Computed values

| crystal | symmetry | functional | result |
|---|---|---|---|
| trigonal NiFe2Br6Cl2 | P-3, No. 147 | r2SCAN+U+rVV10 | net magnetic moment of the monolayer 8 μB per formula unit; overall nucleus-to-nucleus thickness of the 2D sheet 8.79 Å; layer strain upon isolation from the bulk 0.0 %; bulk interlayer spacing 8.92 Å; shortest distance between atoms in adjacent layers 3.71 Å |
| triclinic C22H18CuLu2N2O18 | P-1, No. 2 | r2SCAN+rVV10 | net magnetic moment of the monolayer 1 μB per formula unit; overall nucleus-to-nucleus thickness of the 2D sheet 8.38 Å; bulk interlayer spacing 7.20 Å; shortest distance between atoms in adjacent layers 2.27 Å |